DFT results

At the DFT (r2SCAN) level, Cu2O (Pn-3m) (uniaxial strain ε = +3% along [110]) shows a lowest q = 0 optical phonon frequency ν_opt (minus sign if imaginary) of 70.39 cm-1.

At the DFT (PBEsol) level, SnPb7Te8 (Fm-3m) shows a lowest q = 0 optical phonon frequency ν_opt (minus sign if imaginary) of 24.13 cm-1, an average κL at 300 K of 1.969 W/mK and an average κL at 300 K (isotopically pure) of 1.976 W/mK.

According to DFT (r2SCAN), ordered La3As1.5P0.5 (Cm) (uniaxial strain ε = +1.5% along [100]) has a lowest q = 0 optical phonon frequency ν_opt (minus sign if imaginary) of 59.11 cm-1.

At the hybrid DFT (HSE06) level, Al6WNbHf4 (C2/m) shows a lowest q = 0 optical phonon frequency ν_opt (minus sign if imaginary) of -68.23 cm-1.

At the DFT (PBEsol) level, ordered CdSn0.5Si0.5P2 (I-4) (+2.4% biaxial strain in (110), no Poisson relaxation) shows a lowest q = 0 optical phonon frequency ν_opt (minus sign if imaginary) of 62.65 cm-1.

At the DFT (r2SCAN) level, ordered Ga0.5In0.5P0.5Sb0.5 (I2_12_12_1) shows a lowest q = 0 optical phonon frequency ν_opt (minus sign if imaginary) of 60.50 cm-1.

At the PET-MAD-S 1.6 (machine-learned potential) level, SnZnBaSi2 (I-4m2) shows a lowest q = 0 optical phonon frequency ν_opt (minus sign if imaginary) of 89.24 cm-1.

At the DFT (PBEsol) level, TaPtTl (F-43m) shows a lowest q = 0 optical phonon frequency ν_opt (minus sign if imaginary) of 131.2 cm-1 and an extraordinary minus ordinary refractive index of 0.000.

At the PET-OMAD-S (machine-learned potential) level, AuBa2As (R-3m) shows a lowest q = 0 optical phonon frequency ν_opt (minus sign if imaginary) of 56.46 cm-1, an average κL at 300 K of 1.310 W/mK, a κL perpendicular to c at 300 K of 1.367 W/mK, a c-axis lattice thermal conductivity at 300 K of 1.195 W/mK and an average κL at 300 K (isotopically pure) of 1.310 W/mK.

At the MACE-MPA-0 (machine-learned potential) level, ordered SnS0.2Se0.4Te0.4 (R3m) (in the Pb5SSe2Te2 lattice) shows a lowest q = 0 optical phonon frequency ν_opt (minus sign if imaginary) of 15.67 cm-1.

According to rVV10, SnPd5Se2 (I4/mmm) has a lowest q = 0 optical phonon frequency ν_opt (minus sign if imaginary) of 60.06 cm-1.

According to DFT (PBEsol), ScRuZn2 (I4/mmm) has a lowest q = 0 optical phonon frequency ν_opt (minus sign if imaginary) of 153.8 cm-1, a basal-plane ρe-ph at 300 K of 12.24 micro-ohm cm, a c-axis electron-phonon resistivity at 300 K of 16.57 micro-ohm cm, an electron-phonon coupling constant λ of 0.276 and a mean free path of electrons at 300 K of 9.753 nm.

According to hybrid DFT (HSE06), Ta7Zr (P4/mmm) has a lowest q = 0 optical phonon frequency ν_opt (minus sign if imaginary) of 52.83 cm-1.

At the PET-OMat-S (machine-learned potential) level, Heusler Co2MnGa (Fm-3m) (-1% biaxial strain in the (111) plane) shows a lowest q = 0 optical phonon frequency ν_opt (minus sign if imaginary) of 226.6 cm-1.

At the DFT (r2SCAN) level, BiCrO4 (C2/c) shows a lowest q = 0 optical phonon frequency ν_opt (minus sign if imaginary) of 49.76 cm-1.

According to DFT (PBEsol), Na2CsSbO4 (I-42m) has a lowest q = 0 optical phonon frequency ν_opt (minus sign if imaginary) of 88.56 cm-1, a mean electronic dielectric constant ε∞ of 3.022, a direction-averaged n(0) of 1.738 and an extraordinary minus ordinary refractive index of 0.013.

At the GFN1-xTB (tight binding) level, Al2GaAs3 (Immm) shows a lowest q = 0 optical phonon frequency ν_opt (minus sign if imaginary) of 90.69 cm-1.

According to DFT (PBEsol), AlCu2AgO4 (I-42m) has a lowest q = 0 optical phonon frequency ν_opt (minus sign if imaginary) of 64.29 cm-1.

According to PBEsol+U, Na6S2Se (I4/mmm) has a lowest q = 0 optical phonon frequency ν_opt (minus sign if imaginary) of 79.93 cm-1, a mean electronic dielectric constant ε∞ of 3.694, a direction-averaged n(0) of 1.922 and an extraordinary minus ordinary refractive index of 0.000.

At the DFT (r2SCAN) level, MgBeHg2Te4 (I-42m) shows a lowest q = 0 optical phonon frequency ν_opt (minus sign if imaginary) of 30.49 cm-1.

At the DFT (r2SCAN) level, ThNa2P2 (P-3m1) (+4.5% strain along [0001], no Poisson relaxation) shows a lowest q = 0 optical phonon frequency ν_opt (minus sign if imaginary) of 113.0 cm-1, a mean electronic dielectric constant ε∞ of 8.024 and a direction-averaged n(0) of 2.833.

At the DFT (PBEsol) level, ordered Sn0.25Ge0.125Si0.625 (Cmm2) shows a lowest q = 0 optical phonon frequency ν_opt (minus sign if imaginary) of 60.94 cm-1.

At the DFT (PBEsol) level, Mg2Pd3Sb (P-3m1) (-1.2% biaxial strain in the (0001) plane) shows a lowest q = 0 optical phonon frequency ν_opt (minus sign if imaginary) of 74.66 cm-1.

According to DFT (r2SCAN), ZrSi2CGe2 (Imm2) (biaxially strained by +3% in the (100) plane) has a lowest q = 0 optical phonon frequency ν_opt (minus sign if imaginary) of 60.15 cm-1.

According to hybrid DFT (HSE06), Ba2La4SO7 (R3m) has a lowest q = 0 optical phonon frequency ν_opt (minus sign if imaginary) of 52.86 cm-1.

According to PET-OMat-S+D3(BJ) (machine-learned potential), ordered MgS0.5Se0.25Te0.25 (Amm2) has a lowest q = 0 optical phonon frequency ν_opt (minus sign if imaginary) of 34.96 cm-1.

According to SevenNet-l3i5 (machine-learned potential), Zn2Ag2Y (I4/mmm) has a lowest q = 0 optical phonon frequency ν_opt (minus sign if imaginary) of 80.14 cm-1.

According to hybrid DFT (HSE06), MgGeP2 (I-42d) (+2% biaxial strain in (100), no Poisson relaxation) has a lowest q = 0 optical phonon frequency ν_opt (minus sign if imaginary) of 119.7 cm-1.

According to Hartree-Fock+SOC, RhLiF4 (Cmmm) (uniaxial strain ε = -1.2% along [010]) has a lowest q = 0 optical phonon frequency ν_opt (minus sign if imaginary) of 85.08 cm-1.

At the DFT (r2SCAN) level, ordered Ga0.25Al0.75As (P-3m1) shows a lowest q = 0 optical phonon frequency ν_opt (minus sign if imaginary) of 56.95 cm-1.

At the HISS level, rutile SnO2 (P4_2/mnm) (+1.2% [001]/[110] shear strain) shows a lowest q = 0 optical phonon frequency ν_opt (minus sign if imaginary) of 139.8 cm-1.

At the DFT (PBEsol) level, NbYO4 (C2/m) shows a lowest q = 0 optical phonon frequency ν_opt (minus sign if imaginary) of -31.75 cm-1, a mean electronic dielectric constant ε∞ of 4.315 and a direction-averaged n(0) of 2.077.